DFT results

formula	space group	case	functional	remark	mean atomic volume [Å^3/atom]
Cu6V2S4TeSe3	Cm	+0.5% biaxial strain in the (001) plane	SevenNet-0+D3(BJ) (machine-learned potential)	-	20.1
MnFeCo2Ni4	Pmm2	ε_biax = -3% in the (001) plane	MEAM (force field)	-	11.0
Pt5PdGe3	Amm2	-	DFT-PBEsol	-	15.0
ordered Hf0.5Ti0.5Ag5	I4/mmm	uniaxial strain ε = +0.5% along [001]	DFT-HSE06	-	18.0
Mn8V3CrIr4	Pm-3m	-	DFT-r2SCAN	doubtful	13.9
In9SnBi2	P4/mmm	-	DFT-PBEsol	-	26.8
Ag2Bi2O2SSe	P4mm	-	DFT (LDA)	-	17.3
La3Rh2NiSn3	P-62m	-	DFT-r2SCAN	-	22.6
ScPtAu2	P4/mmm	-	r2SCAN-L	-	17.6
pyrite-type SiN2	-	ε_biax = -2.4% in the (001) plane	GFN1-xTB (tight binding)	-	7.4
ZrTiWTe6	P-31m	-	rev-vdW-DF2	-	27.0
PtPdSn4	P4/mmm	-	PET-OMat-S (machine-learned potential)	-	23.5
HfTiNbSn	P4mm	ε_biax = +1.6% in the (001) plane	HISS	-	19.7
CSe2 (carbon diselenide)	P4_2/mnm	under 1.5 GPa pressure	SCAN+rVV10	-	25.8
TiMoReS6	Cm	+2.4% uniaxial strain along [100]	r2SCAN+D3(BJ)	-	18.1
MgMoF6	P-31c	ε_biax = +1.6% in the (0001) plane	DFT-PBEsol	-	13.3